Crystal; Symmetry; Functional; Remark; Result
Y2BC; C2/m; r2SCAN+rVV10; -; "shear modulus 44.1 GPa; Young's modulus 108 GPa; transverse contraction ratio 0.23; mass density 4.40 g/cm^3; bulk modulus (K) 60.4 GPa; universal anisotropy factor A_U 1.3"
Mg2FeWO6; P1; hybrid DFT (HSE06); -; "calculated smallest direct gap 2.31 eV; calculated band-gap energy (incl. SOC) 2.16 eV"
BaB2Se4; Cc; r2SCAN+rVV10 shifted to the HSE06 gap; -; "direct absorption edge (α = 1 μm⁻¹) 3.06 eV; calculated E_onset − E_g 0.14 eV; direct absorption edge (α = 10 μm⁻¹) 3.57 eV; α_direct at λ = 589 nm 0.00 per μm; maximum theoretical PV efficiency for a 0.5-micrometer-thick absorber (direct absorption only) 3.7 %"
Y3ONSe2; C2/m; DFT (r2SCAN); -; "DOS effective mass m_d* of the conduction band 1.9 mₑ; CB effective density of states at 300 K 6.4e+19 per cm³; energy difference between the first and second conduction bands 0.08 eV; valence-band hole effective mass 1.2 mₑ; m_dh* 1.7 mₑ; effective density of states in the valence band at 300 K 5.7e+19 per cm³"
SrMgAg2In2; P-3m1; DFT (r2SCAN); -; K_0 49 GPa
BiMgO3; R3; DFT (r2SCAN); -; "per-atom electron population of the occupied Bi(6s) states 1.4; occupied Bi 6s band centre relative to the VBM -9.12 eV; per-atom electron population of the occupied Bi(6p) states 1.2; occupied Bi 6p band centre relative to the VBM -4.51 eV; per-atom electron population of the occupied O(2p) states 5.1; occupied O 2p band centre relative to the VBM -2.92 eV"
CaTiO3; R-3c; DFT (r2SCAN); -; energy separation ΔE to the next valence band 0.10 eV
KMnGeF5; C2/c; hybrid DFT (HSE06); -; largest sphere-integrated Mn moment magnitude 4.27 μB
Sr2Mg3; Cmce; DFT (r2SCAN); -; "average Bader volume of Sr 26.8 Å³; average Bader volume of Mg 41.7 Å³"
YCrB4; Pbam; DFT (r2SCAN); -; "average Bader volume of Y 12.5 Å³; average Bader volume of Cr 9.6 Å³; average Bader volume of B 9.2 Å³"
FeN2Se2; C2/m; r2SCAN+rVV10; -; "on-site magnetic moment m_Fe 1.88 μB; on-site magnetic moment m_Se -0.04 μB"
NbMo3Fe8; P3m1; DFT (r2SCAN); -; "average Bader volume of Nb 14.2 Å³; average Bader volume of Mo 16.1 Å³; average Bader volume of Fe 12.0 Å³"
Rb3As2Br9; P-3m1; r2SCAN+rVV10; -; "per-atom electron population of the occupied Rb(4p) states 6.0; occupied Rb 4p band centre relative to the VBM -9.99 eV; per-atom electron population of the occupied As(4s) states 1.9; occupied As 4s band centre relative to the VBM -9.79 eV; per-atom electron population of the occupied As(4p) states 2.4; per-atom electron population of the occupied Br(4p) states 5.4"
ordered SnTe0.5Se1.5; Pmn2_1; hybrid DFT (HSE06); -; "calculated smallest direct gap 0.29 eV; calculated band-gap energy (incl. SOC) 0.25 eV; calculated smallest direct gap including spin–orbit coupling (SOC) 0.31 eV"
Ba3Sr4(BO3)3F5; P6_3mc; r2SCAN shifted to the HSE06 gap; -; "real part of the refractive index at 589 nm with the electric field perpendicular to c 1.68; refractive index n_c at 589 nm 1.70"
Fe2As; P4/nmm; DFT (r2SCAN); -; "position of the reflectivity dip 480 nm; reflectivity at the dip 42 %"
CuInSb2Se5; Cmc2_1; r2SCAN+rVV10; -; conduction-band effective mass 0.22 mₑ
Mg3TiNi4; P4/mmm; DFT (r2SCAN); metallic, and in good metals electrons carry most of the heat; "B/G 2.14; longitudinal wave speed c_L 5.68 km/s; transverse acoustic velocity 3.04 km/s; average sound velocity 3.40 km/s; Debye temperature 422 K; minimum lattice contribution to the thermal conductivity 1.1 W m-1 K-1"
CuPdO2; Pmna; r2SCAN+U; -; V/N 12 Å3/atom
Na3GaB4O9; P2_1/m; DFT (r2SCAN); -; "NN B–O separation 1.37 Å; NN Ga–O separation 1.83 Å; NN Na–O separation 2.19 Å"
Y3In; P6_3/mmc; DFT (r2SCAN); -; "on-site magnetic moment m_Y 0.38 μB; on-site magnetic moment m_In -0.10 μB"
filled skutterudite ThRu4P12; -; DFT (r2SCAN); -; "per-atom electron population of the occupied Th(6d) states 2.5; occupied Th 6d band centre relative to the VBM -5.28 eV; per-atom electron population of the occupied Th(5f) states 0.8; occupied Th 5f band centre relative to the VBM -2.60 eV; per-atom electron population of the occupied Ru(4d) states 7.3; occupied Ru 4d band centre relative to the VBM -3.37 eV"
Y3Zr2Sb3; P6_3/mcm; r2SCAN+rVV10; -; maximum ρλ over the transport axes 29.8 ×10⁻¹⁶ Ω m²
ICl3; P-1; r2SCAN+rVV10; -; "band gap pressure coefficient -114 meV/GPa; calculated volumetric deformation potential of the energy gap 1.35 eV; calculated a_V (lowest direct gap) 1.41 eV; bulk modulus (K) 11.8 GPa"